Relaxed structures from a DFT study of interstitial H near the interface of amorphous SiO2 on monolayer MoS2

They can include metastable forms and reference structures, such as a clean host or a free molecule. Learned potentials proposed many of the starting structures, and made any amorphous part.

A periodic cell (H9Mo16O86S32Si41, charge -1), relaxed in r2SCAN+rVV10:
184
Lattice="12.6898 0 0 0 10.9897 0 0 0 22.2049" pbc="T T T"
H 10.739 3.475 0.319
S 11.703 2.914 1.183
S 8.655 2.826 1.436
S 10.297 0.044 1.453
S 0.765 0.114 1.523
S 3.917 0.076 1.5
S 7.092 0.075 1.462
S 2.304 2.791 1.513
S 5.498 2.818 1.471
S 3.921 5.55 1.48
S 0.789 5.568 1.458
S 7.091 5.57 1.461
S 10.265 5.591 1.451
S 2.351 8.317 1.516
S 5.516 8.318 1.473
S 8.694 8.328 1.465
S 11.864 8.318 1.486
Mo 10.288 1.933 2.94
Mo 11.848 4.626 2.945
Mo 7.098 1.906 3.019
Mo 2.351 4.626 3.047
Mo 5.519 4.647 3.028
Mo 8.688 4.652 3.001
Mo 0.75 7.384 3.036
Mo 3.941 7.384 3.036
Mo 7.115 7.4 3.016
Mo 10.273 7.403 3.027
Mo 11.884 10.141 3.048
Mo 5.52 10.151 3.033
Mo 8.684 10.152 3.012
Mo 3.937 1.91 3.053
Mo 2.346 10.142 3.069
Mo 0.801 1.879 3.164
S 10.268 0.095 4.539
S 8.718 2.814 4.546
S 11.842 2.838 4.53
S 10.291 5.542 4.546
S 3.944 0.077 4.601
S 7.112 0.079 4.58
S 2.387 2.828 4.647
S 5.537 2.823 4.595
S 0.732 5.538 4.57
S 3.937 5.557 4.592
S 7.119 5.565 4.572
S 2.347 8.286 4.6
S 5.533 8.305 4.569
S 8.691 8.323 4.576
S 11.857 8.298 4.598
S 0.765 0.032 4.653
H 4.924 8.94 6.655
H 10.544 0.962 6.9
H 11.625 6.532 6.996
O 11.426 1.259 7.142
O 4.622 9.518 7.369
O 10.978 3.909 7.685
H 10.259 8.283 7.681
O 9.701 9.077 7.717
O 11.049 6.581 7.769
O 0.704 2.759 7.947
Si 11.77 2.543 8.034
O 7.218 9.824 8.005
Si 5.677 10.057 8.452
Si 10.849 5.217 8.64
O 5.336 0.624 8.741
Si 8.447 9.043 8.721
O 3.155 2.129 8.899
O 8.034 7.533 9.135
Si 1.6 2.321 9.233
O 9.363 5.273 9.275
Si 4.612 1.805 9.541
O 5.561 3.102 9.484
O 6.639 5.388 9.517
O 11.438 2.226 9.618
O 0.971 0.898 9.773
O 12.011 5.096 9.765
Si 8.063 6.088 9.814
O 5.54 9.258 9.853
O 8.771 9.797 10.116
Si 5.566 4.483 10.312
O 4.074 5.091 10.29
Si 12.176 1.04 10.441
O 1.352 3.442 10.402
O 11.232 10.717 10.425
O 1.665 6.035 10.454
Si 0.599 4.844 10.712
O 3.711 7.612 10.735
Si 9.729 10.671 11.038
O 9.141 1.205 11.131
O 4.449 1.522 11.131
Si 3.151 6.157 11.065
Si 4.556 8.916 11.062
O 3.493 10.114 11.308
O 8.139 6.054 11.437
O 5.897 4.344 11.904
O 12.462 1.442 11.993
O 10.586 5.963 12.008
Si 3.773 0.478 12.154
O 9.175 3.637 12.188
O 0.202 4.962 12.3
O 7.01 2.11 12.415
Si 8.635 2.117 12.371
Si 9.176 5.261 12.376
O 5.484 8.723 12.384
O 0.778 10.048 12.518
O 9.754 10.064 12.551
O 2.39 1.118 12.681
O 3.124 5.919 12.681
O 12.567 7.584 12.756
Si 0.859 0.644 12.884
Si 11.915 6.113 12.912
Si 6.093 3.264 13.084
O 4.789 0.056 13.351
Si 0.725 8.748 13.473
O 7.328 10.319 13.522
Si 5.81 9.798 13.557
O 9.099 1.314 13.723
O 4.69 2.758 13.731
O 2.241 8.197 13.717
Si 8.883 10.681 13.785
O 8.907 5.559 13.932
Si 2.802 6.709 14.057
O 0.458 0.857 14.427
O 6.927 3.854 14.353
O 11.444 5.984 14.462
O 4.181 6.804 14.918
O 0.077 9.259 14.886
O 1.637 5.997 14.958
O 5.583 9.072 14.972
Si 9.939 6.021 15.082
Si 4.098 2.83 15.246
O 9.376 10.066 15.177
O 2.852 3.826 15.257
O 9.351 7.454 15.541
Si 0.3 10.716 15.576
O 3.604 1.382 15.757
Si 4.854 7.935 15.856
Si 6.807 3.642 15.958
Si 1.848 4.804 16.044
O 5.233 3.41 16.252
O 9.971 4.975 16.312
Si 9.263 8.888 16.274
O 7.626 2.317 16.441
O 1.668 10.682 16.429
O 11.793 0.213 16.502
O 0.546 3.934 16.511
O 3.693 8.66 16.719
O 7.417 4.889 16.8
O 5.96 7.364 16.911
Si 2.7 0.812 16.971
O 7.874 9.119 17.101
O 10.54 8.924 17.242
O 2.493 5.414 17.408
Si 8.892 4.891 17.519
O 9.638 1.089 17.607
O 1.896 2.006 17.694
Si 11.196 0.812 17.872
Si 8.4 2.079 17.861
Si 0.641 3.023 17.881
O 3.654 0.042 18.017
Si 6.697 8.382 17.965
Si 3.872 9.43 18.139
O 11.994 2.184 18.218
O 9.009 3.511 18.348
O 9.198 6.149 18.454
O 5.462 9.293 18.544
O 0.006 8.477 18.66
Si 11.184 9.064 18.717
H 6.729 0.887 18.816
O 7.408 1.538 19.009
Si 2.132 5.226 18.995
O 11.305 10.665 19.032
O 1.002 4.044 19.084
O 2.742 8.822 19.114
O 7.439 7.798 19.274
O 1.509 6.572 19.614
Si 8.915 7.205 19.65
Si 1.315 8.176 19.591
O 3.509 4.82 19.733
O 10.141 8.282 19.693
H 3.539 4.806 20.694
O 0.898 8.795 21.011
O 8.877 6.502 21.087
H 8.061 6.145 21.455
H 1.505 8.734 21.763

A periodic cell (H9Mo16O86S32Si41, charge -1), relaxed in r2SCAN+rVV10:
184
Lattice="12.6898 0 0 0 10.9897 0 0 0 22.2049" pbc="T T T"
H 9.53 2.43 0.829
S 8.379 3.102 1
S 7.19 0.115 1.437
S 5.513 2.892 1.433
S 7.136 5.676 1.441
S 0.822 0.134 1.533
S 3.981 0.141 1.475
S 10.369 0.173 1.54
S 2.388 2.89 1.496
S 11.912 2.854 1.541
S 0.832 5.628 1.505
S 3.976 5.639 1.473
S 10.398 5.611 1.475
S 2.416 8.382 1.526
S 5.581 8.387 1.469
S 8.781 8.385 1.472
S 11.933 8.374 1.514
Mo 7.173 1.995 2.919
Mo 8.741 4.684 2.929
Mo 3.995 1.974 3.03
Mo 5.577 4.719 3
Mo 10.341 7.445 3.036
Mo 4.01 7.458 3.041
Mo 7.183 7.469 3.014
Mo 5.589 10.23 3.009
Mo 8.772 10.198 3.034
Mo 0.846 1.966 3.086
Mo 2.421 4.719 3.057
Mo 11.963 4.693 3.066
Mo 0.832 7.452 3.069
Mo 2.425 10.216 3.067
Mo 11.939 10.187 3.09
Mo 10.42 1.935 3.206
S 7.179 0.176 4.541
S 5.626 2.882 4.544
S 8.736 2.885 4.521
S 7.196 5.605 4.537
S 0.846 0.124 4.639
S 10.329 0.067 4.643
S 4.027 0.154 4.59
S 2.448 2.886 4.621
S 0.84 5.626 4.628
S 4.028 5.627 4.594
S 10.319 5.595 4.564
S 11.922 8.339 4.625
S 2.433 8.373 4.614
S 5.612 8.39 4.56
S 8.752 8.362 4.586
S 11.992 2.902 4.662
H 4.971 8.961 6.625
H 10.991 6.356 6.768
H 10.556 0.775 7.126
O 11.411 1.21 7.185
O 4.648 9.497 7.362
O 10.927 3.86 7.703
O 10.997 6.518 7.725
H 10.306 8.313 7.744
O 9.725 9.091 7.776
O 0.674 2.739 7.958
O 7.233 9.82 8.038
Si 11.742 2.51 8.059
Si 5.683 10.047 8.458
Si 10.8 5.183 8.638
O 5.322 0.611 8.743
Si 8.452 9.024 8.757
O 3.132 2.118 8.912
O 8.042 7.504 9.134
Si 1.576 2.315 9.244
O 9.32 5.208 9.306
Si 4.593 1.789 9.545
O 5.539 3.089 9.489
O 6.596 5.389 9.524
O 11.416 2.215 9.649
O 0.955 0.895 9.799
O 11.975 5.118 9.756
Si 8.035 6.06 9.822
O 5.53 9.249 9.858
O 8.762 9.753 10.171
Si 5.532 4.47 10.315
O 4.034 5.064 10.296
O 1.319 3.449 10.397
O 11.219 10.706 10.448
Si 12.16 1.031 10.469
O 1.635 6.041 10.463
Si 0.563 4.851 10.702
O 3.706 7.59 10.728
O 4.436 1.497 11.134
Si 3.125 6.145 11.066
Si 4.544 8.896 11.062
Si 9.72 10.649 11.071
O 9.122 1.18 11.153
O 3.477 10.088 11.316
O 8.1 6.034 11.446
O 5.865 4.327 11.907
O 12.447 1.433 12.021
O 10.549 5.96 12.017
Si 3.76 0.454 12.158
O 9.153 3.621 12.201
O 0.164 4.958 12.293
O 6.988 2.095 12.421
Si 8.613 2.101 12.386
Si 9.143 5.246 12.383
O 5.471 8.7 12.386
O 0.754 10.036 12.532
O 9.76 10.056 12.59
O 2.38 1.098 12.687
O 3.106 5.914 12.684
O 12.534 7.574 12.773
Si 0.849 0.63 12.902
Si 11.881 6.102 12.918
Si 6.064 3.247 13.083
O 4.777 0.031 13.356
Si 0.699 8.735 13.485
O 7.317 10.299 13.52
Si 5.8 9.774 13.558
O 9.071 1.304 13.744
O 4.663 2.731 13.727
O 2.216 8.186 13.726
Si 8.865 10.67 13.808
O 8.871 5.543 13.939
Si 2.779 6.698 14.061
O 0.464 0.841 14.449
O 6.887 3.839 14.359
O 11.411 5.961 14.468
O 1.606 5.977 14.946
O 4.149 6.795 14.936
O 0.057 9.246 14.901
O 5.582 9.044 14.974
Si 9.906 6.003 15.087
Si 4.063 2.801 15.238
O 2.828 3.809 15.248
O 9.342 10.058 15.207
O 9.324 7.44 15.543
Si 0.27 10.702 15.593
O 3.551 1.356 15.74
Si 4.836 7.925 15.866
Si 6.773 3.616 15.961
Si 1.815 4.783 16.03
O 5.199 3.364 16.258
O 9.927 4.958 16.318
Si 9.245 8.867 16.291
O 7.61 2.302 16.441
O 11.74 0.203 16.487
O 0.515 3.907 16.495
O 1.617 10.672 16.483
O 3.683 8.673 16.722
O 7.369 4.867 16.81
O 5.932 7.352 16.934
Si 2.67 0.802 16.978
O 7.863 9.093 17.131
O 10.534 8.893 17.244
O 2.456 5.391 17.394
Si 8.847 4.88 17.525
O 9.603 1.069 17.637
O 1.893 2.014 17.707
Si 11.166 0.791 17.872
Si 8.368 2.068 17.87
Si 0.613 3.009 17.872
O 3.646 0.051 18.018
Si 6.677 8.364 17.989
Si 3.863 9.438 18.145
O 11.975 2.159 18.21
O 8.966 3.502 18.359
O 9.152 6.142 18.452
O 5.45 9.297 18.555
O 12.681 8.452 18.685
Si 11.169 9.039 18.724
H 6.819 0.759 18.874
O 7.351 1.547 19.009
Si 2.111 5.203 18.99
O 11.292 10.643 19.027
O 0.97 4.032 19.074
O 2.727 8.841 19.116
O 7.408 7.783 19.305
O 1.546 6.569 19.6
Si 1.316 8.166 19.6
Si 8.89 7.188 19.665
O 10.115 8.268 19.695
H 3.812 3.953 19.772
O 3.438 4.834 19.83
O 0.911 8.763 21.031
O 8.885 6.478 21.096
H 8.088 6.099 21.485
H 1.529 8.697 21.774

A periodic cell (H9Mo16O86S32Si41, charge -1), relaxed in r2SCAN+rVV10:
184
Lattice="12.6898 0 0 0 10.9897 0 0 0 22.2049" pbc="T T T"
H 11.15 2.398 0.859
S 12.305 3.067 1.014
S 0.779 0.072 1.467
S 3.986 0.1 1.492
S 7.152 0.097 1.54
S 5.596 2.842 1.513
S 2.469 2.855 1.452
S 4.006 5.597 1.488
S 7.162 5.566 1.525
S 10.3 5.571 1.492
S 0.851 5.651 1.45
S 2.408 8.348 1.519
S 5.574 8.337 1.508
S 8.737 8.341 1.515
S 11.889 8.338 1.508
S 10.303 0.126 1.556
S 8.77 2.806 1.562
Mo 0.807 1.956 2.938
Mo 11.95 4.653 2.945
Mo 3.99 1.934 3.047
Mo 2.406 4.684 3.019
Mo 0.806 7.426 3.05
Mo 2.385 10.191 3.041
Mo 7.139 1.924 3.105
Mo 8.733 4.639 3.089
Mo 5.562 4.67 3.07
Mo 3.984 7.416 3.057
Mo 7.157 7.408 3.064
Mo 10.325 7.404 3.054
Mo 8.719 10.141 3.096
Mo 5.553 10.171 3.069
Mo 11.886 10.161 3.069
Mo 10.256 1.884 3.224
S 11.939 2.854 4.522
S 0.796 0.142 4.569
S 3.954 0.112 4.607
S 7.127 0.078 4.648
S 2.358 2.842 4.56
S 5.537 2.845 4.638
S 0.794 5.564 4.568
S 3.961 5.584 4.61
S 7.15 5.582 4.629
S 10.374 5.553 4.578
S 5.565 8.323 4.603
S 8.736 8.293 4.63
S 11.91 8.322 4.617
S 2.386 8.354 4.604
S 10.297 0.02 4.667
S 8.689 2.845 4.704
H 4.949 8.93 6.664
H 11.043 6.38 6.775
H 10.569 0.829 7.065
O 11.43 1.25 7.146
O 4.642 9.502 7.381
O 10.945 3.889 7.689
O 11.008 6.544 7.731
H 10.308 8.32 7.74
O 9.731 9.101 7.773
Si 11.757 2.536 8.04
O 0.688 2.765 7.95
O 7.235 9.826 8.033
Si 5.688 10.059 8.461
Si 10.812 5.203 8.636
O 5.329 0.625 8.732
Si 8.458 9.036 8.752
O 3.141 2.134 8.905
O 8.049 7.517 9.134
Si 1.585 2.333 9.236
O 9.331 5.224 9.3
Si 4.601 1.802 9.537
O 5.548 3.101 9.482
O 6.607 5.401 9.517
O 11.421 2.226 9.625
O 0.96 0.911 9.784
O 11.983 5.129 9.756
Si 8.044 6.072 9.818
O 5.548 9.275 9.872
O 8.766 9.77 10.163
Si 5.54 4.484 10.306
O 4.042 5.078 10.284
O 1.327 3.462 10.395
O 11.224 10.72 10.437
Si 12.165 1.046 10.451
O 1.644 6.055 10.457
Si 0.572 4.865 10.7
O 3.718 7.604 10.713
O 9.129 1.196 11.146
O 4.442 1.508 11.125
Si 3.135 6.16 11.056
Si 4.55 8.911 11.063
Si 9.726 10.665 11.062
O 3.479 10.1 11.313
O 8.108 6.045 11.443
O 5.87 4.342 11.898
O 12.451 1.45 12.004
O 10.557 5.971 12.014
Si 3.764 0.468 12.151
O 9.161 3.634 12.197
O 0.174 4.973 12.291
O 6.993 2.111 12.413
Si 8.618 2.115 12.379
Si 9.151 5.258 12.38
O 5.466 8.708 12.393
O 0.757 10.052 12.519
O 9.765 10.071 12.581
O 2.383 1.114 12.677
O 3.118 5.932 12.674
O 12.538 7.59 12.763
Si 0.851 0.647 12.887
Si 11.888 6.117 12.914
Si 6.07 3.263 13.074
O 4.781 0.048 13.35
Si 0.704 8.752 13.473
O 7.32 10.309 13.513
Si 5.801 9.789 13.557
O 9.073 1.316 13.737
O 4.668 2.748 13.718
O 2.221 8.203 13.713
Si 8.869 10.682 13.799
O 8.881 5.554 13.937
Si 2.785 6.715 14.05
O 6.892 3.86 14.349
O 0.461 0.858 14.434
O 11.418 5.98 14.465
O 1.612 5.994 14.934
O 4.154 6.814 14.928
O 0.061 9.261 14.889
O 5.58 9.069 14.977
Si 9.913 6.019 15.085
Si 4.069 2.82 15.229
O 2.831 3.826 15.236
O 9.347 10.071 15.198
O 9.325 7.455 15.537
Si 0.274 10.718 15.579
O 3.559 1.375 15.733
Si 4.836 7.943 15.862
Si 6.779 3.636 15.951
Si 1.818 4.8 16.018
O 5.204 3.386 16.247
O 9.937 4.98 16.321
Si 9.247 8.883 16.284
O 7.614 2.32 16.427
O 11.745 0.215 16.478
O 0.517 3.923 16.48
O 1.623 10.69 16.465
O 3.68 8.684 16.721
O 7.377 4.885 16.8
O 5.932 7.369 16.928
Si 2.672 0.82 16.966
O 7.864 9.111 17.122
O 10.534 8.908 17.238
O 2.458 5.405 17.383
Si 8.852 4.895 17.523
O 9.604 1.083 17.621
O 1.891 2.029 17.695
Si 11.167 0.805 17.86
Si 8.369 2.081 17.856
Si 0.612 3.026 17.857
O 3.646 0.069 18.009
Si 6.677 8.384 17.981
Si 3.861 9.456 18.14
O 11.974 2.176 18.195
O 8.968 3.513 18.35
O 9.15 6.152 18.46
O 5.45 9.316 18.546
O 12.682 8.471 18.678
Si 11.169 9.056 18.718
H 6.813 0.773 18.847
O 7.35 1.556 18.99
Si 2.11 5.216 18.979
O 11.291 10.661 19.018
O 0.966 4.048 19.06
O 2.725 8.864 19.115
O 7.408 7.804 19.297
O 1.55 6.586 19.584
Si 1.316 8.181 19.593
Si 8.887 7.208 19.664
O 10.115 8.284 19.689
H 3.769 3.941 19.805
O 3.434 4.839 19.82
O 0.904 8.767 21.028
O 8.872 6.51 21.101
H 8.069 6.16 21.503
H 1.521 8.696 21.772

A periodic cell (H9Mo16O86S32Si41, net moment 1 μB), relaxed in r2SCAN+rVV10:
184
Lattice="12.6898 0 0 0 10.9897 0 0 0 22.2049" pbc="T T T"
H 11.899 3.766 0.98
S 11.902 2.424 1.174
S 3.97 0.018 1.516
S 7.13 0.016 1.513
S 2.403 2.793 1.491
S 5.556 2.779 1.508
S 8.708 2.78 1.487
S 3.968 5.525 1.53
S 7.139 5.519 1.525
S 5.554 8.262 1.534
S 8.727 8.264 1.532
S 11.895 8.251 1.55
S 0.822 10.962 1.506
S 10.288 10.955 1.496
S 0.797 5.537 1.553
S 10.325 5.529 1.552
S 2.396 8.257 1.57
Mo 0.81 1.847 3.003
Mo 10.303 1.843 3.001
Mo 3.97 1.86 3.057
Mo 7.142 1.855 3.059
Mo 2.385 4.604 3.083
Mo 5.554 4.602 3.077
Mo 8.731 4.595 3.07
Mo 3.978 7.343 3.101
Mo 7.149 7.348 3.083
Mo 0.802 7.361 3.117
Mo 10.3 7.36 3.106
Mo 2.392 10.105 3.092
Mo 5.552 10.104 3.081
Mo 8.713 10.091 3.075
Mo 11.899 10.099 3.072
Mo 11.902 4.681 3.167
S 11.902 2.773 4.533
S 7.137 0.038 4.633
S 10.301 0.042 4.596
S 0.79 0.058 4.619
S 3.971 0.051 4.632
S 2.366 2.756 4.605
S 5.556 2.766 4.624
S 8.749 2.754 4.603
S 3.974 5.503 4.646
S 7.146 5.506 4.632
S 5.57 8.264 4.633
S 0.824 5.539 4.69
S 10.277 5.535 4.674
S 2.396 8.283 4.663
S 8.712 8.277 4.653
S 11.892 8.288 4.657
H 4.852 8.79 6.842
O 11.169 1.367 7.109
H 11.85 6.712 7.253
O 4.614 9.565 7.361
H 10.801 0.557 7.479
O 11.001 3.967 7.662
H 10.258 8.364 7.703
O 11.057 6.65 7.797
O 9.719 9.172 7.751
O 0.657 2.737 7.918
Si 11.715 2.565 8.038
O 7.209 9.858 8
Si 5.67 10.095 8.46
Si 10.853 5.259 8.636
O 5.311 0.658 8.715
Si 8.436 9.087 8.732
O 3.12 2.14 8.865
O 8.046 7.56 9.093
Si 1.566 2.33 9.211
O 9.353 5.3 9.229
O 5.526 3.14 9.439
Si 4.582 1.841 9.517
O 6.634 5.418 9.48
O 11.404 2.24 9.616
O 0.936 0.912 9.763
O 12.007 5.121 9.761
Si 8.059 6.115 9.784
O 5.548 9.29 9.856
O 8.74 9.82 10.139
Si 5.554 4.517 10.276
O 4.069 5.139 10.251
O 1.329 3.459 10.371
O 1.658 6.056 10.439
O 11.203 10.743 10.412
Si 12.151 1.064 10.453
Si 0.595 4.866 10.708
O 3.692 7.655 10.698
Si 3.147 6.196 11.04
O 9.128 1.232 11.135
O 4.425 1.565 11.106
Si 4.542 8.95 11.055
Si 9.707 10.697 11.053
O 3.485 10.155 11.283
O 8.138 6.08 11.403
O 5.885 4.37 11.865
O 12.442 1.47 11.997
O 10.581 5.979 11.994
Si 3.761 0.516 12.135
O 9.159 3.665 12.182
O 0.198 4.984 12.294
O 6.993 2.14 12.404
Si 8.617 2.147 12.373
Si 9.164 5.289 12.361
O 5.455 8.748 12.384
O 0.757 10.076 12.505
O 9.745 10.094 12.564
O 2.374 1.149 12.662
O 3.137 5.96 12.654
O 12.554 7.605 12.745
Si 0.848 0.67 12.881
Si 11.905 6.133 12.906
Si 6.073 3.301 13.056
O 4.78 0.093 13.328
Si 0.712 8.773 13.458
O 7.312 10.337 13.521
Si 5.789 9.828 13.553
O 9.074 1.343 13.726
O 4.67 2.788 13.697
O 2.233 8.231 13.691
Si 8.862 10.71 13.794
O 8.885 5.6 13.912
Si 2.792 6.742 14.03
O 6.892 3.905 14.328
O 0.455 0.879 14.426
O 11.423 6.007 14.453
O 1.609 6.017 14.898
O 4.154 6.837 14.918
O 0.07 9.279 14.875
O 5.546 9.113 14.971
Si 9.916 6.051 15.068
Si 4.072 2.852 15.209
O 2.824 3.844 15.211
O 9.356 10.099 15.188
O 9.331 7.483 15.533
Si 0.284 10.734 15.569
O 3.578 1.403 15.719
Si 6.778 3.677 15.93
Si 4.826 7.969 15.854
Si 1.811 4.824 15.983
O 5.202 3.431 16.229
O 9.933 5.006 16.3
Si 9.25 8.912 16.275
O 7.612 2.357 16.4
O 1.643 10.709 16.438
O 11.765 0.222 16.484
O 0.514 3.95 16.459
O 3.669 8.688 16.73
O 7.377 4.92 16.791
Si 2.685 0.844 16.945
O 5.936 7.399 16.909
O 7.866 9.143 17.113
O 10.531 8.931 17.242
O 2.456 5.441 17.344
Si 8.855 4.92 17.505
O 9.613 1.119 17.586
O 1.897 2.053 17.668
Si 11.171 0.836 17.847
Si 8.372 2.107 17.824
Si 0.619 3.051 17.834
O 3.651 0.091 17.996
Si 6.678 8.411 17.964
Si 3.86 9.478 18.136
O 11.982 2.204 18.186
O 8.965 3.537 18.335
O 9.164 6.166 18.459
O 5.45 9.335 18.543
O 12.678 8.514 18.703
Si 11.162 9.094 18.719
H 6.787 0.812 18.775
Si 2.119 5.253 18.937
O 7.354 1.566 18.956
O 0.982 4.078 19.035
O 11.273 10.698 19.02
O 2.725 8.9 19.128
O 7.411 7.82 19.279
H 3.961 4.113 19.507
O 1.548 6.606 19.572
Si 8.893 7.234 19.645
Si 1.32 8.204 19.593
O 10.115 8.315 19.697
O 3.457 4.886 19.768
O 8.862 6.55 21.101
O 0.93 8.754 21.056
H 8.068 6.091 21.392
H 1.586 8.674 21.76

A periodic cell (H9Mo16O86S32Si41, net moment 1 μB), relaxed in r2SCAN+rVV10:
184
Lattice="12.6898 0 0 0 10.9897 0 0 0 22.2049" pbc="T T T"
H 11.065 2.224 0.99
S 12.226 2.902 1.173
S 2.464 2.735 1.498
S 5.592 2.726 1.538
S 0.853 5.528 1.496
S 4.005 5.478 1.528
S 7.159 5.467 1.538
S 10.315 5.487 1.501
S 5.58 8.223 1.54
S 8.741 8.233 1.538
S 11.912 8.222 1.528
S 0.819 10.946 1.502
S 4.001 10.969 1.528
S 10.32 10.96 1.548
S 8.744 2.713 1.554
S 2.426 8.226 1.556
S 7.159 10.969 1.555
Mo 0.834 1.812 3.005
Mo 11.929 4.577 3.001
Mo 3.998 1.815 3.081
Mo 7.154 1.811 3.113
Mo 2.408 4.563 3.067
Mo 5.575 4.554 3.095
Mo 8.757 4.553 3.082
Mo 0.818 7.313 3.082
Mo 3.998 7.299 3.096
Mo 7.168 7.3 3.089
Mo 10.331 7.302 3.078
Mo 8.738 10.036 3.109
Mo 2.405 10.068 3.082
Mo 5.571 10.055 3.1
Mo 11.922 10.053 3.079
Mo 10.278 1.771 3.168
S 11.93 2.74 4.537
S 0.812 0.012 4.615
S 2.38 2.722 4.612
S 0.798 5.461 4.613
S 3.98 5.464 4.646
S 7.172 5.467 4.644
S 10.36 5.457 4.608
S 2.402 8.231 4.644
S 5.585 8.21 4.641
S 11.919 8.22 4.639
S 3.978 10.986 4.643
S 5.561 2.728 4.661
S 8.726 2.737 4.687
S 8.748 8.197 4.655
S 10.324 10.923 4.666
S 7.152 10.964 4.666
H 4.87 8.773 6.854
O 11.182 1.374 7.107
H 11.802 6.708 7.21
O 4.618 9.548 7.368
H 10.785 0.576 7.473
O 10.985 3.975 7.662
H 10.247 8.37 7.707
O 11.028 6.654 7.78
O 9.712 9.18 7.76
O 0.649 2.759 7.92
Si 11.709 2.578 8.038
O 7.206 9.875 8.011
Si 5.664 10.104 8.463
Si 10.837 5.27 8.633
O 5.29 0.667 8.701
Si 8.43 9.097 8.741
O 3.111 2.159 8.865
O 8.032 7.571 9.097
Si 1.557 2.349 9.212
O 9.34 5.31 9.233
O 5.52 3.146 9.44
Si 4.572 1.849 9.512
O 6.62 5.428 9.479
O 11.394 2.252 9.615
O 0.928 0.931 9.763
O 11.997 5.143 9.753
Si 8.045 6.125 9.786
O 5.544 9.315 9.868
O 8.736 9.825 10.15
O 4.055 5.142 10.25
Si 5.542 4.524 10.275
O 1.317 3.478 10.371
O 1.649 6.075 10.436
O 11.197 10.757 10.415
Si 12.143 1.079 10.453
Si 0.583 4.886 10.703
O 3.696 7.66 10.691
Si 3.139 6.206 11.037
O 9.119 1.242 11.138
O 4.416 1.566 11.1
Si 4.535 8.959 11.06
Si 9.702 10.708 11.059
O 3.47 10.156 11.291
O 8.122 6.089 11.406
O 5.873 4.38 11.864
O 12.434 1.487 11.997
O 10.566 5.994 11.992
Si 3.75 0.523 12.135
O 9.148 3.676 12.183
O 0.185 5.003 12.289
O 6.982 2.151 12.404
Si 8.607 2.158 12.374
Si 9.151 5.301 12.362
O 5.446 8.755 12.391
O 0.745 10.092 12.504
O 9.742 10.109 12.572
O 2.366 1.161 12.663
O 3.127 5.973 12.652
O 12.538 7.623 12.742
Si 0.838 0.685 12.882
Si 11.891 6.15 12.903
Si 6.062 3.312 13.055
O 4.773 0.105 13.327
Si 0.699 8.788 13.456
O 7.305 10.347 13.52
Si 5.781 9.839 13.555
O 9.062 1.357 13.73
O 4.659 2.8 13.696
O 2.22 8.244 13.686
Si 8.854 10.723 13.797
O 8.874 5.613 13.913
Si 2.781 6.756 14.026
O 6.881 3.918 14.327
O 0.445 0.894 14.426
O 11.412 6.021 14.45
O 1.598 6.031 14.895
O 4.142 6.853 14.915
O 0.06 9.293 14.874
O 5.538 9.128 14.975
Si 9.906 6.065 15.068
Si 4.061 2.866 15.208
O 2.814 3.859 15.211
O 9.345 10.114 15.193
O 9.321 7.498 15.532
Si 0.274 10.748 15.568
O 3.567 1.417 15.719
Si 6.767 3.691 15.929
Si 4.815 7.983 15.854
Si 1.8 4.838 15.982
O 5.192 3.445 16.227
O 9.925 5.021 16.301
Si 9.239 8.925 16.277
O 7.6 2.371 16.4
O 1.632 10.723 16.439
O 11.754 0.234 16.485
O 0.503 3.963 16.457
O 3.657 8.703 16.729
O 7.367 4.934 16.788
Si 2.674 0.858 16.945
O 5.923 7.411 16.91
O 7.854 9.154 17.114
O 10.519 8.944 17.245
O 2.443 5.457 17.343
Si 8.844 4.935 17.504
O 9.602 1.134 17.584
O 1.885 2.067 17.668
Si 11.16 0.849 17.846
Si 8.361 2.122 17.823
Si 0.608 3.066 17.833
O 3.64 0.106 17.995
Si 6.665 8.422 17.965
Si 3.849 9.493 18.134
O 11.972 2.217 18.185
O 8.954 3.552 18.334
O 9.152 6.181 18.457
O 5.438 9.349 18.542
O 12.664 8.53 18.712
Si 11.149 9.108 18.723
H 6.777 0.826 18.776
Si 2.106 5.267 18.936
O 7.345 1.58 18.956
O 0.97 4.093 19.032
O 11.259 10.714 19.021
O 2.714 8.914 19.126
O 7.397 7.832 19.28
H 3.945 4.124 19.508
O 1.537 6.621 19.572
Si 8.879 7.247 19.645
Si 1.31 8.219 19.594
O 10.099 8.329 19.7
O 3.445 4.901 19.766
O 8.847 6.56 21.1
O 0.929 8.77 21.06
H 8.058 6.088 21.382
H 1.594 8.697 21.756
